DFT results

r²SCAN predicts that Sn5S2Se2Te (space group R3m) (remark: doubtful: the gap is so narrow that the bands may be inverted) has an electron effective mass of 0.15 electron masses.

GGA-PBEsol gives monoclinic Cu$_2$HgGeTe$_2$SSe (space group Cm, no. 8) (under uniaxial strain of -2.4% in the [001] direction) (remark: without LO-TO splitting) a highest zone-center phonon of 320 cm⁻¹.

GGA-PBEsol gives chalcopyrite CuInS2 (space group I-42d) (-3% biaxial strain in the (100) plane, other dimensions held) an energy relative to the unstrained cell of 20.49 meV/atom and a mean in-plane stress, positive in tension of -5.655 GPa.

optB88-vdW gives orthorhombic Al$_2$Ga$_2$Sb$_3$P (space group Cmm2, no. 35) a longitudinal speed of sound in a polycrystal of 4.636 km/s, a transverse speed of sound in a polycrystal of 2.701 km/s and an elastic Debye temperature of 294.7 K.